## diamond cubic Si, complex formed by a substitutional Zn atom and a Na interstitial, charge 0, spin 1/2, about Cs symmetry, nucleus: Na with 1 Zn at 2.50 Å and 9 Si at 2.54 to 2.83 Å, part of the defect, 2.77 Å from the atom with the most spin
r²SCAN on HSE06 geometries results
remark: probably depends on the cell's size
quadrupole coupling eQVzz/h of ²³Na: -1.34 MHz
net spin on the atom (in its Voronoi cell): 0.015 electrons

## hydroxylated α-cristobalite SiO₂(101) with 4.9 single silanols per nm², reaction O-Ta(NMe2)4* + O3 → O-Ta(NMe2)3(NMeCH2-OOOH)* (oxidant's insertion; following O-H* + Ta(NMe2)5 → O-Ta(NMe2)4* + HNMe2; the grafted Ta is bonded to one O of the surface), 1.63 nm² cell
RPBE//r²SCAN+rVV10 results
remark: not checked against measurements; a higher saddle may lie on the way; a spin crossing wasn't calculated; its electronic state is in doubt; one determinant describes ozone poorly
transition-state energy (relative to the separated reactants): -0.20 eV
reverse barrier (from an intermediate): 1.26 eV

## monoclinic HfO₂, complex formed by a S dopant on an O site and a Sc dopant on a Hf site, charge +1, on the O site with 3 Hf at 2.04 to 2.14 Å, atom: Sc with 6 O at 2.02 to 2.29 Å and 1 S at 2.46 Å, part of the defect
DFT (r2SCAN) results
Bader charge of Sc (ground state): 2.04 e